Calculated properties

We ran transition-state theory on r2SCAN+rVV10 (no better than guessing on published processes) on the initial uptake of HfCl4 after the inhibitor trimethoxy(propyl)silane (100 Pa; a full layer wherever it stays) on clean Cu(111) vs. amorphous TiO2 with 4.1 OH/nm² (precursor at 10 Pa) (remark: this method missed its lab check on sticking probabilities; first steps on ideal surfaces, not a film's selectivity; one patch of a glass that a learned potential made; the limits are for a further step that takes 1 s or no time; this approach missed its lab check on selectivity; uptake on TiO2 is rough) and found that its lower limit of log10 of the uptake rate on Cu(111) over that on TiO2 (150 °C) is -2.8, its lower limit of log10 of the uptake rate on Cu(111) over that on TiO2 (250 °C) is -4.5, its lower limit of log10 of the uptake rate on Cu(111) over that on TiO2 (350 °C) is -5.6, its upper limit of log10 of the uptake rate on Cu(111) over that on TiO2 (150 °C) is 0.3, its upper limit of log10 of the uptake rate on Cu(111) over that on TiO2 (250 °C) is 1.0 and its upper limit of log10 of the uptake rate on Cu(111) over that on TiO2 (350 °C) is 1.6.